Calculated properties

formula  space group  system  theory  remark  result
CaPbSn2F4I4  P4mm, no. 99  (2+2) SL  SCAN  doubtful: it includes the strain energy of another functional's geometry  heat of formation -1.91 eV/atom
Cu4CoNiSn2  C2/m, no. 12  (2+2) SL  DFT (PBEsol)  doubtful  maximum atom-resolved spin moment 0.336 μ_B
Sn3S2Se  P-3m1, no. 164  -  DFT-LDA  doubtful: it includes the strain energy of another functional's geometry  heat of formation -0.46 eV/atom
TaW3  R-3m  -  revPBE  -  D(E) averaged from about 0.4 eV below to about 0.4 eV above E_F 0.399 states/eV per atom
In2AlN3  P3m1, no. 156  -  rSCAN  doubtful: it includes the strain energy of another functional's geometry  heat of formation -0.49 eV/atom
titanium(IV) selenide  -  sheet  PET-OMat-S (machine-learned potential)  doubtful: it includes the strain energy of another functional's geometry  heat of formation -1.11 eV/atom
tungsten(IV) telluride  -  sheet, bilayer, parallel stacking, Te above a hollow site  DFT-LDA  doubtful  electron affinity (EA) 3.85 eV
Fe2CoNiB4  Pm, no. 6  (2+2) SL  DFT (PBE)  -  cell volume per atom 7.9 Å³ per atom